Simulation summary

antiperovskite Ti3InN, uniaxially strained by +2.25% along [110] / SevenNet-0+D3(BJ) (machine-learned potential) / frequency of the lowest Γ-point optical mode (negative values denote imaginary frequencies): 145.2 cm-1
Ti4Ru2CN [P-3m1, #164] / SevenNet-0 (machine-learned potential) / frequency of the lowest Γ-point optical mode (negative values denote imaginary frequencies): 61.79 cm-1
NbNBr [Cmmm, #65] / PET-OMat-S (machine-learned potential) / frequency of the lowest Γ-point optical mode (negative values denote imaginary frequencies): -228.6 cm-1
alpha-cristobalite SiO2, uniaxially strained by -1.5% along [001] / optB88-vdW / frequency of the lowest Γ-point optical mode (negative values denote imaginary frequencies): 72.83 cm-1
W3CP2 [R32, #155] / DFT-r2SCAN / frequency of the lowest Γ-point optical mode (negative values denote imaginary frequencies): 129.3 cm-1
Ga4Al2N5P [P3m1, #156] / MACE-MPA-0 (machine-learned potential) / frequency of the lowest Γ-point optical mode (negative values denote imaginary frequencies): 63.82 cm-1
PtCo2Pd5 intermetallic [Pm, #6] / EAM (force field) / frequency of the lowest Γ-point optical mode (negative values denote imaginary frequencies): 82.65 cm-1
TiAu2 [I4/mmm], +0.8% biaxial strain in the (001) plane / DFT-r2SCAN / frequency of the lowest Γ-point optical mode (negative values denote imaginary frequencies): 113.4 cm-1